| Crystal | Theory | Remark | Electron barrier [eV] | Hole barrier [eV] |
|---|---|---|---|---|
| lead (110)–palladium diselenide monolayer interface | r²SCAN+rVV10 with HSE06 band edges | this method failed a lab check: a barrier's change between two contacts, against spectra | 0.648 | 1.60 |